GdSF (space group P4/nmm), neutral V$_{Gd}$, 24-atom host supercell by DFT (r2SCAN) (remark: doubtful) => net spin moment of the cell 51.56 μB, largest spin moment on one atom 6.990 μB
ordered Mg$_{0.75}$Cd$_{0.25}$O (space group Pmn2$_1$), Na$_{Mg}$ (site 2 of 2), 1 in every 12 substituted by B1WC (remark: doubtful: the k-mesh, or the interpolation on it, may be too coarse) => calculated widest gap near the Fermi level 2.785 eV, calculated gap between filled and empty levels 0.000 eV
FeZr$_{10}$Sb$_5$ (space group C2), neutral V$_{Zr}$ (15-fold site), supercell size: 32 atoms, reference: pure elements by BEEF-vdW (remark: doubtful: it includes the strain energy of another functional's geometry) => defect formation energy 2.2 eV
Dy-Ni-In compound DyNiIn2 (space group Cmcm), (0 0 1) facet, t_film = 7.4 Å by DFT (PBEsol) => mean distance to the nearest neighbour 2.677 Å, distance between the film's outermost nuclei 6.569 Å, shortest distance between two atoms 2.618 Å